r2SCAN predicts that Al2Zn5Au5 (R-3m) has an elastic stiffness C11 of 162 GPa, an elastic stiffness C12 of 109 GPa, an elastic stiffness C13 of 73.9 GPa, an elastic stiffness C33 of 148 GPa, an elastic stiffness C44 of 21.9 GPa and an elastic stiffness C14 of 21.2 GPa. HSE06 predicts that In2TlCsBr8 (I-4) has a calculated electronic band gap of 4.08 eV. r2SCAN gives Cu2EuSrSe2F2 (P4mm) an electron effective mass in the ab plane of 0.25 m_e and an effective electron mass in the c direction of 0.39 m_e. r2SCAN+SOC predicts that C3HF6KO4S2 (C2/c) has a SOC-corrected r2SCAN band gap of 5.64 eV.